rock-salt DyBi (100) by r2SCAN => work function 3.98 eV
Hf₅Al₃N (112̄0) (P6₃/mcm) by r2SCAN => work function 4.53 eV
Pd3SeS2 (P42/mmc), (103) surface by r2SCAN+rVV10 => work function 5.46 eV
YPtSe (001) (P4/nmm) by r2SCAN+rVV10 => work function 5.54 eV
ordered TiGe₀.₂₅Si₀.₇₅ (011) (P2₁/m) by r2SCAN => work function 4.11 eV
Hf2Si3 (Pmmn), (010) surface by r2SCAN+rVV10 => work function 4.09 eV
Dy₂Ir₃Al (202̄5) (R3̄m) by r2SCAN => work function 3.70 eV
Cu5Zn3FeS9 (P31m), (10-10) surface by r2SCAN => work function 5.95 eV
ThReCo (301) (Imma) by r2SCAN => work function 3.35 eV
FePd (104) (P4/mmm) by r2SCAN => work function 4.67 eV
BaPd₃Sb₄ (011) (Cmcm) by r2SCAN => work function 4.02 eV
Sc2FeC2 (I4/mmm), (110) surface by r2SCAN => work function 4.00 eV